Calculated properties

Crystal  Space group  System  expt.  Method  Remark  Work function φ [eV]
InBiO2(10-10) surface  P63/mmc, #194  11.6 Å thick layer  -  r2SCAN  doubtful  3.86
Hf2TiC2(001) surface  C2/m, #12  11.7 Å thick layer  -  PBEsol  -  2.94
cubic BaSi2(001) surface  -  11.7 Å thick layer  -  sX-LDA  doubtful: the k-mesh, or the interpolation on it, may be too coarse  3.23
In2Sn7(10-10) surface  P-31m, #162  9.8 Å thick layer  -  PBEsol  -  3.94
Sc4InC2S(11-20) surface  P-6m2, #187  8.4 Å thick layer  -  PBEsol  -  3.26
FeB(001) surface  Pnma, #62  5.9 Å thick layer  FeB (Pnma): work function 3.6 eV  PBEsol  -  4.82
Au8Ag(110) surface  I4/mmm, #139  6.1 Å thick layer  -  MS0  -  5.16
KTiS2(11-20) surface  R3m, #160  3.5 Å thick layer  -  LDA  -  3.18
PtAu(10-10) surface  P63/mmc, #194  7.3 Å thick layer  -  r2SCAN  -  5.49
Pt3Ga  I4/mcm  (101) surface, 6.7 Å film  -  HSE06  doubtful: the cells may differ in a second way, such as a distortion that only some of them made, so their differences needn't come from the stated change  5.20
Sb4Se3Te3(010) surface  Immm, #71  9.1 Å thick layer  -  LDA  -  4.54
HfWN(11-20) surface  P3m1, #156  4.7 Å thick layer  -  MS1  -  3.01
HfTaS3Se  -  2D sheet  -  PBEsol  doubtful  5.16
WAl  -  film with its surfaces parallel to the (001) planes, ~11 Å thick, outermost Al replaced by Ga  -  r2SCAN  -  3.92
Ru2RhPt(110) surface  P4mm, #99  5.7 Å thick layer  -  WC  -  5.00
Y6ZnSe5(010) surface  C2/m, #12  6.1 Å thick layer  -  r2SCAN  -  2.76
Ag5SnSe6(010) surface  C2/m, #12  17.3 Å thick layer  -  LDA  -  5.22
Ag2Cu7Al3  Imm2  (010) surface, 5.5 Å film  -  HISS  -  4.33
Zr2Co2Au(101) surface  P4/mbm, #127  10.3 Å thick layer  -  LDA  -  3.92
YHf2N3  -  film with its surfaces parallel to the (11-20) planes, ~10 Å thick, indexed on the ordered crystal's axes  -  HSE06  -  2.85
Y8RuCu2(100) surface  C2/m, #12  8.1 Å thick layer  -  HISS  -  3.10
Al2B3As3Sb2(010) surface  Imm2, #44  7.5 Å thick layer  -  HLE17  doubtful: the cells may differ in a second way, such as a distortion that only some of them made, so their differences needn't come from the stated change  5.28
Mg4ZnSn3(110) surface  P4/mmm, #123  4.5 Å thick layer  -  HSE06  -  3.92
Ca3Pd2Au(010) surface  Cmmm, #65  14.8 Å thick layer  -  r2SCAN  -  2.73